Simulation summary

CrPdNi4 [F-43m] by PBEsol (remark: not the ground state) → mean atomic volume 11.5 Å³/atom
cubic Cs₃HO₄Te [P4̄3m, #215] by mBEEF → formation energy from the elements -1.37 eV per atom
rhombohedral Li₂HfCl₆ (lithium hafnium chloride) [R3̄, #148], uniaxial strain ∥ [112̄0]: -3% by optB88-vdW → strain energy per atom 3.101 meV atom⁻¹, uniaxial stress σ (positive in tension) -1.541 GPa
tetragonal NTaTi [P4/mmm, #123] by HISS → calculated VBM–CBM gap 0.00 eV
trigonal In₃Pd₂ [P3̄m1, #164], uniaxial strain ∥ [112̄0]: +2% by HISS → softest optical mode frequency at q = 0 (negative if unstable) 87.47 1/cm
orthorhombic Al₃AsBP₃ [Pmm2, #25] by LDA (remark: doubtful: it includes the strain energy of another functional's geometry) → formation energy from the elements -0.36 eV per atom
rhombohedral ordered In₀.₈Al₀.₂P₀.₂Sb₀.₈ [R3m, #160] by r2SCAN → lattice parameter along the a axis 4.485 angstrom, cell parameter along the c axis 55.25 angstrom, D_calc 5.197 g/cm3, average nearest-neighbour interatomic distance 2.720 angstrom
cubic ordered In₀.₇₅Ga₀.₂₅ [Pm3̄m, #221], cell parameters taken from Mg₃Ga by LDA → softest optical mode frequency at q = 0 (negative if unstable) 72.53 1/cm
orthorhombic Ga₂IrSc [Cmcm, #63], uniaxial strain ∥ [010]: +3% by r2SCAN (remark: without LO-TO splitting) → highest phonon wavenumber at q = 0 (without LO–TO splitting) 240 1/cm
SnGe3Te4 [P3m1] by LDA → calculated VBM–CBM gap 0.00 eV
orthorhombic ordered Mo₀.₅W₀.₅Co₃ [Cmmm, #65] by EAM (force field) → mean atomic volume 12.3 Å³/atom
trigonal P₆ReV₃W₂ [P3̄1m, #162] by r2SCAN+SOC → formation energy from the elements -0.63 eV per atom
V2Zn5Pt [C222] by HSE12s (remark: doubtful: the cell isn't fully relaxed) → net magnetic moment μ 0.64 μB/atom
Ta4Mo [R-3m] by OFR2 → mean density of states in a window of roughly ±0.2 eV centred on EF 1.081 states/eV per atom
PdGe2 [Pnnm] by PBEsol → softest optical mode frequency at q = 0 (negative if unstable) 53.72 1/cm
orthorhombic InSb₂Sn [Cmmm, #65], cell parameters taken from AuSnSb₂ by PBEsol → average nearest-neighbour interatomic distance 2.921 angstrom, average distance from the In site to its 6 nearest neighbors 2.924 angstrom